Calculated properties

formula; system; functional; remark; O-O bond length [Å]; highest harmonic wavenumber of the defect's atoms, with the host held [cm-1]; mean Bader charge of that O [e]
defect of charge +2 consisting of holes self-trapped as a peroxide in an amorphous oxide of indium, gallium and zinc in the atomic ratio 3:2:1; charge +2, as a peroxide ion, with O bonded to Ga at 1.91 Å, In at 2.39 Å, and O bonded to In at 2.27 Å, In at 2.53 Å, In at 2.54 Å; r2SCAN meta-GGA; "a learned potential made the glass; the holes would rather be in the valence band"; 1.504; 811; -0.71
O2_i molecule in a-In-Ga-Zn-O at an In:Ga:Zn atomic ratio of 5:1:6; charge -1, as a superoxide ion, with O bonded to Ga at 2.20 Å, and O bonded to Zn at 2.13 Å; r2SCAN meta-GGA; a learned potential made the glass; 1.330; 1129; -0.42
peroxo defect of charge +2 arising from hole self-trapping in noncrystalline In-Zn oxide (In:Zn molar ratio 1:5); charge +2, as a peroxide ion, with O bonded to Zn at 2.00 Å, Zn at 2.00 Å, Zn at 2.08 Å, and O bonded to Zn at 2.09 Å, Zn at 2.14 Å, Zn at 2.41 Å; r2SCAN meta-GGA; "a learned potential made the glass; the holes would rather be in the valence band"; 1.516; 795; -0.71
amorphous indium gallium zinc oxide (In:Ga:Zn = 1:1:2 in atomic ratio) with interstitial oxygen; charge 0, as a peroxide ion, with O bonded to Ga at 2.13 Å, Zn at 2.16 Å, In at 2.22 Å, and O bonded to Ga at 1.91 Å, Zn at 2.10 Å, Zn at 2.11 Å; r2SCAN meta-GGA; a learned potential made the glass; 1.518; 816; -0.72
amorphous In2O3 containing one interstitial O2 molecule; charge 0, as a triplet O2 molecule, with O bonded to no metal, and O bonded to In at 2.62 Å; r2SCAN meta-GGA; a learned potential made the glass; 1.209; 1528; -0.09
an interstitial O2 molecule in amorphous In-Ga-Zn oxide (In:Ga:Zn = 2:3:1); charge -1, as a superoxide ion, with O bonded to Ga at 2.26 Å, and O bonded to Ga at 1.95 Å, Ga at 2.31 Å; r2SCAN meta-GGA; a learned potential made the glass; 1.310; 1224; -0.39
oxygen interstitial (O_i) in a-InGaZnO4 quenched at a rate of 3 K/ps; charge 0, as a peroxide ion, with O bonded to Ga at 2.04 Å, Zn at 2.13 Å, In at 2.27 Å, and O bonded to In at 2.16 Å, In at 2.20 Å; r2SCAN meta-GGA; a learned potential made the glass; 1.453; 937; -0.71
amorphous indium gallium zinc oxide (In:Ga:Zn = 1:2:1 in atomic ratio) with interstitial oxygen; charge 0, as a peroxide ion, with O bonded to Zn at 2.08 Å, Ga at 2.17 Å, In at 2.22 Å, and O bonded to Ga at 2.12 Å, In at 2.18 Å; r2SCAN meta-GGA; a learned potential made the glass; 1.471; 895; -0.71
amorphous indium gallium zinc oxide (In:Ga:Zn = 1:3:6 in atomic ratio) with interstitial oxygen; charge 0, as a peroxide ion, with O bonded to Zn at 1.92 Å, Zn at 1.95 Å, Zn at 2.24 Å, and O bonded to Zn at 1.98 Å, Zn at 2.10 Å; r2SCAN meta-GGA; a learned potential made the glass; 1.510; 856; -0.71
interstitial molecular O2 in amorphous indium zinc oxide (In:Zn = 1:3); 0 charge state, spin-triplet O2 molecule, neither O coordinated to a metal; r2SCAN meta-GGA; a learned potential made the glass; 1.217; 1467; -0.10
defect of charge +2 consisting of holes self-trapped as a peroxide in an amorphous oxide of indium, gallium and zinc in the atomic ratio 4:2:3; charge +2, as a peroxide ion, with O bonded to Zn at 1.96 Å, In at 2.17 Å, and O bonded to Ga at 1.91 Å, Zn at 2.08 Å; r2SCAN meta-GGA; "a learned potential made the glass; the holes would rather be in the valence band"; 1.486; 871; -0.71
interstitial molecular O2 in amorphous indium zinc oxide (In:Zn = 1:1); 0 charge state, spin-triplet O2 molecule, neither O coordinated to a metal; r2SCAN meta-GGA; a learned potential made the glass; 1.215; 1497; -0.09
interstitial O in amorphous In-Ga-Zn oxide (In:Ga:Zn = 5:1:3); charge 0, as a peroxide ion, with O bonded to Ga at 1.92 Å, In at 2.46 Å, In at 2.61 Å, and O bonded to Zn at 2.11 Å, In at 2.15 Å; r2SCAN meta-GGA; a learned potential made the glass; 1.498; 874; -0.72
O2_i molecule in a-In-Ga-Zn-O at an In:Ga:Zn atomic ratio of 1:3:2; charge -1, as a superoxide ion, with O bonded to In at 2.21 Å, Zn at 2.45 Å, and O bonded to Zn at 2.19 Å; r2SCAN meta-GGA; a learned potential made the glass; 1.322; 1181; -0.40
peroxo defect of charge +2 arising from hole self-trapping in noncrystalline Ga-Zn oxide (Ga:Zn molar ratio 1:2); charge +2, as a peroxide ion, with O bonded to Zn at 1.94 Å, Zn at 1.95 Å, and O bonded to Ga at 1.92 Å, Zn at 2.15 Å; r2SCAN meta-GGA; "a learned potential made the glass; the holes would rather be in the valence band"; 1.490; 867; -0.70
oxygen interstitial (O_i) in amorphous In-Ga oxide with In:Ga = 2:1; charge 0, as a peroxide ion, with O bonded to In at 2.15 Å, In at 2.15 Å, and O bonded to Ga at 1.93 Å, In at 2.30 Å; r2SCAN meta-GGA; a learned potential made the glass; 1.485; 870; -0.71
O2_i molecule in a-In-Ga-Zn-O at an In:Ga:Zn atomic ratio of 4:1:1; charge -1, as a superoxide ion, with O bonded to In at 2.24 Å, In at 2.53 Å, and O bonded to Zn at 2.15 Å, In at 2.41 Å; r2SCAN meta-GGA; a learned potential made the glass; 1.320; 1179; -0.42
defect of charge +2 consisting of holes self-trapped as a peroxide in an amorphous oxide of indium, gallium and zinc in the atomic ratio 2:1:1; charge +2, as a peroxide ion, with O bonded to Zn at 2.10 Å, In at 2.12 Å, In at 2.54 Å, and O bonded to Zn at 2.19 Å, In at 2.19 Å; r2SCAN meta-GGA; a learned potential made the glass; 1.479; 872; -0.70
peroxo defect of charge +2 arising from hole self-trapping in noncrystalline In-Zn oxide (In:Zn molar ratio 2:1); charge +2, as a peroxide ion, with O bonded to In at 2.21 Å, In at 2.33 Å, Zn at 2.47 Å, and O bonded to Zn at 1.98 Å, Zn at 2.09 Å, In at 2.31 Å; r2SCAN meta-GGA; a learned potential made the glass; 1.498; 850; -0.71
O2_i molecule in a-In-Ga-Zn-O at an In:Ga:Zn atomic ratio of 10:1:1; charge -1, as a superoxide ion, with O bonded to In at 2.30 Å, Zn at 2.33 Å, In at 2.35 Å, and O bonded to Zn at 2.13 Å, In at 2.25 Å; r2SCAN meta-GGA; a learned potential made the glass; 1.333; 1077; -0.42